Simulation summary

1. corundum (Al₂O₃), Hᵢ–Oᵢ, charge 0, spin 1/2, about C1 symmetry, nucleus: Al with 6 O at 1.82 to 2.04 Å, 2.31 Å from the atom with the most spin: r2SCAN on HSE06 geometries (remark: this charge is never the stable one) aluminum-27 nuclear quadrupole coupling eQV_zz/h 6.31 MHz, site spin magnetisation (Voronoi-cell integration) -0.005 electrons
2. VO(O₂)₂(OH)²⁻ ion in water solution, roughly pentagonal pyramidal, singlet, ligand bound by 4 O; ligand, in any protonation state: peroxide: ωB97M-V/SMD//B3LYP-D4 with 12 explicit outer waters total IAO charge of the explicit outer hydration shell -0.52 e
3. Bi solute at the Cu(111)∥bcc-Ta(110) CSL interface, 1 solute per 0.78 nm², 14:10 surface unit cell match, twist angle 10.2°, Ta strain 3.1% and -2.7%: DFT (PBEsol) (remark: not checked against measurements; an idealized interface, with no sites tried inside the Ta) segregation energy at the most stable site, relative to a substitutional site in bulk Cu (negative = favorable segregation) -0.60 eV
4. amorphous SiO2 with 4.1 OH per nm², etch step (*O)3SiF + CH2F2(g) → (*O)2SiF2 + *OCH2F (CH2F2 breaking the Si-O back bond), at the Si that starts bonded to F at 1.58, O at 1.60, O at 1.61 and O at 1.63 Å, whose 1.63 Å bond breaks, 1.45 nm² cell: r2SCAN+rVV10 (remark: one patch of a glass that a learned potential made; one site of one small amorphous model; the reference surface relaxed to a lower form; the surface is metastable, as it has a lower form) dipole change Δμ per cell along the outward surface normal (adsorbed-product state minus starting surface) -0.21 e Å
5. anatase-phase TiO₂ in which 1 Be and 1 W replace Ti atoms in a cell of 8 formula units, relaxed to zero stress, lowest-energy configuration sampled, SG P1: r2SCAN+rVV10 (remark: not checked against measurements) mean Ti–X distance (X = bonded atom) 1.940 angstrom, shortest Ti bond length 1.795 angstrom, effective coordination number (ECoN) of Ti 5.8, greatest distance of any Ti atom from its ideal site 0.12 angstrom, mean Be–X distance (X = bonded atom) 1.574 angstrom, shortest Be bond length 1.551 angstrom
6. a-InGaZnO (In:Ga:Zn = 3:1:2), In atom (bonded to 6 O; 2.36 Å from the defect) at an O vacancy holding one H (charge -1; as H on metal; the missing O was bonded to 2 In, 1 Ga and 1 Zn; nearest metals Zn at 1.9 Å, Ga at 2.0 Å, In at 2.1 Å, In at 2.4 Å and Ga at 3.4 Å): LAK on r2SCAN geometries (remark: such values missed their lab check, which had only other elements; a learned potential made the glass; it may ionize in a larger cell; metals trap two of the electrons, and in HSE06 such forms are almost never as stable as charge +1) C_Q(¹¹⁵In) 184 MHz
7. gas-phase reaction Mo(CO)5 + Si(OH)(OSiH3)3 → MoH(OSi(OSiH3)3)(CO)5, second reactant: a molecular model of a lone silanol; surface modeled: silica: ωB97M-V//ωB97X-D3(BJ) Eckart-barrier tunneling enhancement factor at the highest saddle point at 100 °C 2.8, Eckart-barrier tunneling enhancement factor at the highest saddle point at 200 °C 1.8, Eckart-barrier tunneling enhancement factor at the highest saddle point at 300 °C 1.5, Eckart-barrier tunneling enhancement factor at the highest saddle point at 400 °C 1.3
8. N–Sn pair (neutral atoms, isolated), lowest-energy electronic state found: scalar-relativistic r2SCAN HOMO eigenvalue at an interatomic distance of 0.15 Å -2.70 eV, HOMO eigenvalue at an interatomic distance of 0.2 Å -4.91 eV, HOMO eigenvalue at an interatomic distance of 0.25 Å -4.58 eV, HOMO eigenvalue at an interatomic distance of 0.3 Å -4.35 eV, HOMO eigenvalue at an interatomic distance of 0.35 Å -3.87 eV, HOMO eigenvalue at an interatomic distance of 0.4 Å -2.59 eV